DFT results

β-Si3N4 (0001) facet functionalized with NH2 at 6.0/nm² and NH at 6.0/nm², C atom (in C9H17HfN2; bonded to H, 2 C and Hf; one of 5 alike) of the adsorbed product of the step N-H* + HfCp(NMe2)3 → N-Hf(C5H5)(NMe2)2* + HNMe2, surface coverage 0.67 nm⁻² by r2SCAN+rVV10 (remark: the product may have lower forms) -> d_C-H 1.08 Å, shortest C–C bond length 1.41 Å, upper end of the C–C bond-length range 1.42 Å, d_C-Hf 2.54 Å, vertical distance above the highest heavy atom of the adsorbate-free surface 4.1 Å
clean Ir(111), C atom (bonded to H and C, and to 2 Ir of the surface; one of 2 alike) of intact adsorbed C2H2, surface coverage 0.98 nm⁻² by r2SCAN+rVV10 -> d_C-H 1.09 Å, length of the C–C bond 1.40 Å, closest C–Ir contact distance to the surface 2.02 Å, length of the longest bond from carbon to surface iridium 2.18 Å, vertical distance above the highest heavy atom of the adsorbate-free surface 1.7 Å
RuAl(110) (clean surface), C atom (in C10H9Ru; bonded to H, 2 C and Ru; one of 6 alike) of reacted RuCp2 (split into C10H9Ru (on Al and Ru) and H (on Ru)), surface coverage 1.00 nm⁻² by r2SCAN+rVV10 (remark: other products may be lower) -> d_C-H 1.08 Å, length of the C–C bond 1.43 Å, d_C-Ru 2.09 Å, vertical distance above the highest heavy atom of the adsorbate-free surface 3.7 Å
α-cristobalite SiO2(101) with 4.9 single silanols per nm², C atom (in C9H23HfN3; bonded to H, N and C) of the adsorbed product of the step O-Hf(NEtMe)3* + H → O-Hf(NEtMe)2(NMeCHMe)* + H2 (earlier: Hf(NEtMe)4 binds at O-H and loses NEtMe as HNEtMe), coverage 0.61 per nm² by r2SCAN+rVV10 (remark: the product may have lower forms) -> d_C-H 1.08 Å, d_C-N 1.37 Å, length of the C–C bond 1.48 Å, vertical distance above the highest heavy atom of the adsorbate-free surface 2.5 Å
clean Ru(0001), C atom (in C4H10NSi; bonded to 2 H, N and C; one of 2 alike) of reacted SiH3(NEt2) (split into C4H10NSi (on Ru) and 3 × H (on Ru)), surface coverage 0.99 nm⁻² by r2SCAN+rVV10 (remark: other products may be lower) -> d_C-H 1.10 Å, d_C-N 1.48 Å, length of the C–C bond 1.52 Å, vertical distance above the highest heavy atom of the adsorbate-free surface 2.9 Å
gaseous 3-hexyne, C atom (bonded to 2 H and 2 C; one of 2 alike), molecule in vacuo by r2SCAN+rVV10 -> d_C-H 1.09 Å, shortest C–C bond length 1.45 Å, upper end of the C–C bond-length range 1.53 Å
amorphous Al2O3 surface at a coverage of 7.2 OH per nm², C atom (bonded to 2 H, and to O and Al of the surface) of intact adsorbed CH2, surface coverage 0.90 nm⁻² by r2SCAN+rVV10 (remark: one small patch, and a learned potential made the glass; the surface is metastable, as it has a lower form; at best metastable, as a reacted form is lower; a bond of the surface opens) -> d_C-H 1.09 Å, carbon–oxygen bond distance to the surface 1.50 Å, carbon–aluminum bond distance to the surface 2.01 Å, vertical distance above the highest heavy atom of the adsorbate-free surface -0.4 Å
bare Cu(111), C atom (bonded to 2 H, C and I) of intact adsorbed EtI, coverage 1.14 per nm² by r2SCAN+rVV10 -> d_C-H 1.09 Å, length of the C–C bond 1.50 Å, d_C-I 2.23 Å, vertical distance above the highest heavy atom of the adsorbate-free surface 3.4 Å
OH-terminated m-HfO2(-111) (terminal OH: 2.3 nm⁻², bridging OH: 2.3 nm⁻²), C atom (bonded to H, N and C, and to Hf of the surface) of intact adsorbed pyrrole, surface coverage 0.76 nm⁻² by r2SCAN+rVV10 -> d_C-H 1.08 Å, d_C-N 1.38 Å, length of the C–C bond 1.39 Å, carbon–hafnium bond distance to the surface 2.74 Å, vertical distance above the highest heavy atom of the adsorbate-free surface 1.1 Å
clean Rh(111), C atom (bonded to H, C and 2 Co) of intact adsorbed dicobalt hexacarbonyl tert-butylacetylene, surface coverage 1.01 nm⁻² by r2SCAN+rVV10 (remark: at best metastable, as a reacted form is lower) -> d_C-H 1.08 Å, length of the C–C bond 1.33 Å, C-Co bond length (min) 1.94 Å, longest C–Co bond 1.95 Å, vertical distance above the highest heavy atom of the adsorbate-free surface 3.6 Å
Mo(110), with half a layer of O in threefold hollows (2×1), C atom (bonded to 2 H and 2 C; 1.7 Å above the adsorbate-free surface's top heavy atom) of intact adsorbed 3-hexyne, coverage 0.89 per nm² by r2SCAN+rVV10 (remark: a bond of the surface opens) -> d_C-H 1.10 Å, shortest C–C bond length 1.52 Å, upper end of the C–C bond-length range 1.53 Å
pristine p(2×2)-reconstructed Ge(100) with buckled dimers, C atom (bonded to H, O and 2 C) of intact adsorbed iPrOH, surface coverage 0.78 nm⁻² by r2SCAN+rVV10 -> d_C-H 1.10 Å, d_C-O 1.48 Å, length of the C–C bond 1.51 Å, vertical distance above the highest heavy atom of the adsorbate-free surface 1.4 Å
gaseous benzaldehyde, C atom (bonded to H and 2 C; C-C 1.38 to 1.39 Å; one of 2 alike), molecule in vacuo by r2SCAN+rVV10 -> d_C-H 1.08 Å
clean W(110), C atom (bonded to H, 2 C and Ru, and to W of the surface; one of 2 alike) of intact adsorbed Ru(EtCp)2, surface coverage 0.88 nm⁻² by r2SCAN+rVV10 (remark: partly dissociated, with a bond stretched by over 18%) -> d_C-H 1.09 Å, shortest C–C bond length 1.47 Å, upper end of the C–C bond-length range 1.53 Å, d_C-Ru 2.27 Å, carbon–tungsten bond distance to the surface 2.41 Å, vertical distance above the highest heavy atom of the adsorbate-free surface 2.5 Å
clean Co(0001), C atom (bonded to H and 2 C, and to Co of the surface; C-C 1.42 to 1.44 Å, C-surface Co 2.04 Å; one of 3 alike) of intact adsorbed aniline, surface coverage 1.19 nm⁻² by r2SCAN+rVV10 -> d_C-H 1.08 Å, vertical distance above the highest heavy atom of the adsorbate-free surface 2.2 Å
pristine p(2×2)-reconstructed Si(100) with buckled dimers, C atom (bonded to 3 H and In; one of 3 alike) of intact adsorbed InMe3, surface coverage 0.85 nm⁻² by r2SCAN+rVV10 (remark: at best metastable, as a reacted form is lower) -> d_C-H 1.09 Å, d_C-In 2.21 Å, vertical distance above the highest heavy atom of the adsorbate-free surface 1.9 Å
AlN(10-10), with one NH2 on each top Al and one H on each top N, C atom (in C4H10AlO; bonded to H, O and 2 C) of the adsorbed product of the step N-H* + AlMe2(OiPr) → N-AlMe(OiPr)* + CH4, coverage 1.08 per nm² by r2SCAN+rVV10 (remark: the product may have lower forms) -> d_C-H 1.10 Å, d_C-O 1.42 Å, shortest C–C bond length 1.52 Å, upper end of the C–C bond-length range 1.53 Å, vertical distance above the highest heavy atom of the adsorbate-free surface 2.2 Å
gaseous chlorodiethylaluminium (AlEt2Cl), C atom (bonded to 2 H, C and Al; one of 2 alike), molecule in vacuo by r2SCAN+rVV10 -> d_C-H 1.10 Å, length of the C–C bond 1.53 Å, d_C-Al 1.95 Å
clean (001)-oriented C54 TiSi2 surface, C atom (bonded to H and 2 C) of intact adsorbed hexafluoroacetylacetone (enol), surface coverage 0.64 nm⁻² by r2SCAN+rVV10 (remark: the thin slab distorts; the surface is metastable, as it has a lower form) -> d_C-H 1.09 Å, shortest C–C bond length 1.35 Å, upper end of the C–C bond-length range 1.49 Å, vertical distance above the highest heavy atom of the adsorbate-free surface 2.9 Å
clean amorphous InGaZnO4 surface, C atom (in CH3; bonded to 3 H, and to In of the surface) of reacted (3-dimethylaminopropyl)dimethylindium (split into C6H15InN (on O) and CH3 (on In)), surface coverage 0.86 nm⁻² by r2SCAN+rVV10 (remark: one small patch, and a learned potential made the glass; other products may be lower) -> d_C-H 1.09 Å, carbon–indium bond distance to the surface 2.17 Å, vertical distance above the highest heavy atom of the adsorbate-free surface 0.8 Å
TiN(111), with a full layer of O in the places of the next N, and H on one O in three, C atom (in C4HF5, which has no bond to the surface; bonded to H and 2 C) of reacted hexafluorobutadiene (split into C4HF5 (with H from the slab, with no bond to the surface) and HF (with H from the slab, with no bond to the surface)), coverage 1.08 per nm² by r2SCAN+rVV10 (remark: an idealized termination; other products may be lower) -> d_C-H 1.08 Å, shortest C–C bond length 1.33 Å, upper end of the C–C bond-length range 1.43 Å, vertical distance above the highest heavy atom of the adsorbate-free surface 2.9 Å
gaseous triisopropylgallium (Ga(iPr)3), C atom (bonded to H, 2 C and Ga; one of 3 alike), molecule in vacuo by r2SCAN+rVV10 -> d_C-H 1.10 Å, length of the C–C bond 1.53 Å, d_C-Ga 1.99 Å